{"formula": "bare W(100) surface", "case": "one impact of a neutral 25 eV He atom, normal incidence, impact parameters 1.16 and 1.63 Å to two top-layer W atoms, slab at 0 K, depth measured from the topmost host atom, positive inward", "xc": "r2SCAN molecular dynamics", "remark": "one trajectory, not a mean", "distance from the projectile to its nearest atom (at 0.4 fs) [Å]": 3.52, "distance from the projectile to its nearest atom (at 2.3 fs) [Å]": 2.92, "distance from the projectile to its nearest atom (at 4.1 fs) [Å]": 2.33, "distance from the projectile to its nearest atom (at 6 fs) [Å]": 1.80, "distance from the projectile to its nearest atom (at 8 fs) [Å]": 1.38, "distance from the projectile to its nearest atom (at 10.3 fs) [Å]": 1.33}
{"formula": "Si(111):H (one H per top Si atom) after exchange of 7.8 H per nm² for Br", "case": "one impact of a neutral 25 eV Ar atom, incidence normal to the surface, impact site 0.1 Å from the uppermost Si atom, passing 0.10 Å from Br sitting 2.2 Å above the top and 0.10 Å from Si sitting at the top, target at 0 K, depths relative to the host's topmost atom, positive down", "xc": "r2SCAN molecular dynamics", "remark": "one trajectory, not a mean", "distance from the projectile to its nearest atom (at 48.1 fs) [Å]": 3.34}